DFT results

Crystal; Case; Functional; Remark; Result
OH-terminated α-cristobalite SiO2(101) bearing 4.9 single Si–OH groups per square nanometer; "O atom (in C3H9O3Si; bonded to 2 O) of the adsorbed product of the step O-SiMe3* + O3 → O-SiMe2(CH2-OOOH)* (earlier: SiMe3(NMe2) binds at O-H and loses NMe2 as HNMe2), adsorbed at a surface density of 0.61 × 10¹⁴ per cm²"; PBEsol ΔSCF on r²SCAN+rVV10 geometries; "its lab check passed, but had no case like this; the product may have lower forms; less sure, as electrons probably drifted into a level that the hole pulls down"; "EB(O 1s) (adsorbate-free surface E_vac = 0, calibrated to one experimental line) 540.51 eV; EB(O 1s) − EB(substrate O 1s) 2.56 eV"
bare, unpassivated (0001) surface of the α polymorph of Al2O3; "surface O atom (bonded to 5 Al; 2.2 Å below the adsorbate-free surface's top heavy atom; one of 2 alike) beside the adsorbed product of the step HfCl4 → HfCl3* + Cl*, adsorbed at a surface density of 0.73 × 10¹⁴ per cm²"; PBEsol ΔSCF on r²SCAN+rVV10 geometries; "its lab check passed, but had no case like this; the product may have lower forms"; "EB(O 1s) (adsorbate-free surface E_vac = 0, calibrated to one experimental line) 536.01 eV; EB(O 1s) − EB(substrate O 1s) 0.54 eV"
TiN(100) (clean surface); "O atom (in CHO2; bonded to C, and to Ti of the surface; one of 2 alike) of reacted HCOOH (split into CHO2 (on Ti) and H (on N)), adsorbed at a surface density of 0.86 × 10¹⁴ per cm²"; PBEsol ΔSCF on r²SCAN+rVV10 geometries; "its lab check passed, but had no case like this; other products may be lower"; O 1s BE (vs. EF, one-point calibration to experiment) 532.18 eV
clean Mo(110); O atom (bonded to C and Si, and to Mo of the surface) of intact adsorbed SiMe3(OEt), adsorbed at a surface density of 0.89 × 10¹⁴ per cm²; RPBE ΔSCF on r²SCAN+rVV10 geometries; its lab check passed, but had no case like this; O 1s BE (vs. EF, one-point calibration to experiment) 532.79 eV
hydroxylated monoclinic HfO2 (-111) facet with 2.3 terminal OH and 2.3 μ-OH groups per nm²; "surface O atom (bonded to 3 Hf, and to Mo of the adsorbate; 1.3 Å below the adsorbate-free surface's top heavy atom) beside the adsorbed product of the step O-H* + Mo(NtBu)2(NMe2)2 → O-Mo(NtBu)2(NMe2)* + HNMe2, adsorbed at a surface density of 0.76 × 10¹⁴ per cm²"; PBEsol ΔSCF on r²SCAN+rVV10 geometries; "its lab check passed, but had no case like this; the product may have lower forms"; "EB(O 1s) (adsorbate-free surface E_vac = 0, calibrated to one experimental line) 535.19 eV; EB(O 1s) − EB(substrate O 1s) -0.16 eV"
Ir(111)-(2×2)-O (θ = 1/4, fcc sites); "O atom (in O2; bonded to O, and to Ir of the surface) of reacted O3 (split into O2 (on Ir) and O (on Ir)), adsorbed at a surface density of 0.98 × 10¹⁴ per cm²"; PBEsol ΔSCF on r²SCAN+rVV10 geometries; other products may be lower; O 1s BE (vs. EF, one-point calibration to experiment) 530.89 eV
bare amorphous InGaZnO4; "surface O atom (bonded to 3 Zn, and to Ga of the adsorbate; 1.6 Å below the adsorbate-free surface's top heavy atom) beside intact adsorbed GaEt3, coverage 0.86 per nm²"; r²SCAN ΔSCF on r²SCAN+rVV10 geometries; "its lab check passed, but had no case like this; one small patch, and a learned potential made the glass; partly dissociated, with a bond stretched by over 18%; at best metastable, as a reacted form is lower"; "EB(O 1s) (adsorbate-free surface E_vac = 0, calibrated to one experimental line) 536.43 eV; EB(O 1s) − EB(substrate O 1s) 0.39 eV; initial-state contribution to the O 1s core-level shift relative to the substrate peak 0.44 eV; O 1s final-state shift vs. the substrate line -0.05 eV"
clean Cu(100); "O atom (in O2; bonded to O, and to 2 Cu of the surface; one of 2 alike) of reacted O3 (split into O (on Cu) and O2 (on Cu)), adsorbed at a surface density of 0.99 × 10¹⁴ per cm²"; PBEsol ΔSCF on r²SCAN+rVV10 geometries; other products may be lower; O 1s BE (vs. EF, one-point calibration to experiment) 530.56 eV
hydroxylated monoclinic ZrO2(-111), with 4.5 bridging OH per nm²; "O atom (in C6H18N3O3Zr; bonded to 2 O) of the adsorbed product of the step O-Zr(NMe2)3* + O3 → O-Zr(NMe2)2(NMeCH2-OOOH)* (earlier: Zr(NMe2)4 binds at O-H and loses NMe2 as HNMe2), coverage 0.75 per nm²"; HSE06 ΔSCF on r²SCAN+rVV10 geometries; "its lab check passed, but had no case like this; the product may have lower forms; less sure, as electrons probably drifted into a level that the hole pulls down"; "EB(O 1s) (adsorbate-free surface E_vac = 0, calibrated to one experimental line) 540.11 eV; EB(O 1s) − EB(substrate O 1s) 5.47 eV"
Si(100)-(2×1), with one H on each dimer atom; "O atom (in C10H14IrO4; bonded to C and Ir; one of 4 alike) of the adsorbed product of the step Si-H* + Ir(acac)3 → Si-Ir(acac)2* + Hacac, coverage 0.85 per nm²"; r²SCAN ΔSCF on r²SCAN+rVV10 geometries; "its lab check passed, but had no case like this; the product may have lower forms; less sure, as electrons probably drifted into a level that the hole pulls down"; EB(O 1s) (adsorbate-free surface E_vac = 0, calibrated to one experimental line) 536.86 eV
bare NiAl(110); "O atom (bonded to C; O-C 1.16 Å; one of 2 alike) of intact adsorbed Ni(CO)4, coverage 1.08 per nm²"; PBEsol ΔSCF on r²SCAN+rVV10 geometries; "its lab check passed, but had no case like this; partly dissociated, with a bond stretched by over 18%; at best metastable, as a reacted form is lower"; O 1s BE (vs. EF, one-point calibration to experiment) 531.77 eV
hydroxylated (0001) surface of hexagonal La2O3 with 10.0 OH groups per nm²; "surface O atom (bonded to 3 La, and to Si of the adsorbate; 0.1 Å below the adsorbate-free surface's top heavy atom) beside the adsorbed product of the step O-H* + SiMe3(NMe2) → O-SiMe3* + HNMe2, adsorbed at a surface density of 0.83 × 10¹⁴ per cm²"; PBEsol ΔSCF on r²SCAN+rVV10 geometries; "its lab check passed, but had no case like this; one of several forms of this termination; the surface is metastable, as it has a lower form; the product may have lower forms; a little less sure, as it converged slowly"; EB(O 1s) (adsorbate-free surface E_vac = 0, calibrated to one experimental line) 533.96 eV
Ru(0001) slab with an ordered (2×2) overlayer of O adatoms in threefold hcp positions (¼ monolayer); "surface O atom (bonded to 3 Ru, and to Ta of the adsorbate; 0.1 Å above the adsorbate-free surface's top heavy atom) beside intact adsorbed TaF5, adsorbed at a surface density of 0.99 × 10¹⁴ per cm²"; PBEsol ΔSCF on r²SCAN+rVV10 geometries; its lab check passed, but had no case like this; O 1s BE (vs. EF, one-point calibration to experiment) 530.88 eV